Calculated properties

compound	space group	theory	formation energy [eV/atom]
monoclinic Cm4BCl5	C2/m, #12	r²SCAN+rVV10	-1.84
orthorhombic AuPtRhSc	Pmmm, #47	r2SCAN	-0.84
orthorhombic Al2Ca3Pd2	Pbcm, #57	r2SCAN	-0.66
triclinic C9H10ClNO5S	P-1, #2	r²SCAN+rVV10	-0.31
tetragonal IrPd3Ti8	P4/mmm, #123	r2SCAN	-0.53
tetragonal CoGa8Tb2	P4/mmm, #123	r2SCAN	-0.50
tetragonal Ir3Np2P4Tc	P-4m2, #115	r2SCAN	-1.04
orthorhombic Ni5Pt6Sn	Immm, #71	r2SCAN	-0.18
Cs2Mg3VF12	C2/m	r²SCAN+U	-3.48
orthorhombic GaLa3Sn6	Cmmm, #65	r2SCAN	-0.66
rhombohedral Mg2Rh3Ti2	R-3m, #166	r2SCAN	-0.65
Cu2Au5Zn2	C2/m	r2SCAN	-0.12
tetragonal Ir3Ti2Zr	P4/mmm, #123	r2SCAN	-0.95
monoclinic CeCl6CsRb2	P2_1/c, #14	r²SCAN+U	-2.44
orthorhombic IrMg8Pd2	Immm, #71	r2SCAN	-0.40
tetragonal Au3PbPd4	I4/mmm, #139	r2SCAN	-0.19